Calculated properties

Crystal  Symmetry  Case  Method  Remark  Result
CoNiAs2  Pnnm  (010) slab, slab thickness = 12.5 Å  DFT (PBE)  -  surface formation energy 0.82 J/m²
NiAgCu2  I-4m2  -  PET-OMat-S (machine-learned potential)  -  elastic tensor component C44 67.98 GPa; Hill-averaged Poisson ratio 0.360
SnGeO4  F222  -  WC  doubtful: it includes the strain energy of another functional's geometry  energy relative to the composition-weighted average of SnO2 and GeO2 in their I41/amd forms 52.54 meV/atom
Y6Sc4InGaN12  C2/m  -  rev-vdW-DF2  doubtful: it includes the strain energy of another functional's geometry  energy relative to the composition-weighted average of Y3Sc2InN6 and Y3Sc2GaN6 in their P2/m forms 0.927 meV/atom
Sc3In2N5  I4/mmm  -  DFT (PBEsol)  -  directional harmonic mean hole mass ⟨1/mh*⟩⁻¹ 0.527 m_0; arithmetic mean of the Voigt and Reuss shear moduli 127.2 GPa; aggregate Young's modulus Y (VRH) 314.0 GPa; elastic tensor component C11 391.6 GPa; elastic tensor component C12 84.48 GPa
Ta6GeSi  Pm-3  -  r2SCAN meta-GGA  -  volume 16.9 Å³/atom
rock-salt RbF  -  (001) slab, slab thickness = 14.4 Å  SevenNet-l3i5 (machine-learned potential)  -  surface formation energy 0.16 J/m²
GeSi4C  P3m1  -  PET-OMat-S (machine-learned potential)  -  heat of formation 0.29 eV atom⁻¹
GaAl5N6  Cm  Vac_{Al}^{×} center (site 5 of 5), 36-atom simulation cell, with respect to the elemental phases  DFT-LDA  -  formation energy E_f 10.11 eV
CoMoSi4  Cmmm  -  r2SCAN meta-GGA  -  net magnetic moment μ 0.33 μB per atom
PrCuAl3  I4mm  -  DFT (PBEsol)  -  volume 18.5 Å³/atom
FeNiB2  Pmn21  (010) slab, slab thickness = 10.4 Å  DFT (PBE)  doubtful  surface formation energy 2.41 J/m²